DFT results

According to ωB97X-D3(BJ), gaseous AlH2(NMe2) (name: (dimethylamido)dihydridoaluminium) has a Al-H distance (center to ligand) of 1.581 Å, a Al-N distance of 1.770 Å, a H-Al-H angle of 125 degrees and a H-Al-N angle of 118 degrees.

At the ωB97X-D3(BJ) level, gaseous AlH2(iBu)⁺ (doublet, cation of: dihydrido(isobutyl)aluminium) shows a Al-H distance (center to ligand) of 1.559 Å, a Al-C distance (center to ligand) of 2.185 Å, a C-Al-H angle of 107 degrees and a H-Al-H angle of 144 degrees.

At the ωB97X-D3(BJ) level, gaseous AlH3(NHMe2) (name: (dimethylamine)trihydridoaluminium) shows a Al-H distance (center to ligand) of 1.606 Å, a Al-N distance of 2.041 Å, a H-Al-H angle of 117 degrees, a smallest H-Al-N angle of 99 degrees and a largest H-Al-N angle of 100 degrees.

At the ωB97X-D3(BJ) level, the reactant complex of the gas-phase ligand exchange MoH2Cp2 + AlI3 → MoHCp2I + AlHI2 (singlet state) shows a Al-H distance (bond that the reaction forms) of 1.95 Å and a Al-H Mayer bond order (bond that the reaction forms) of 0.18.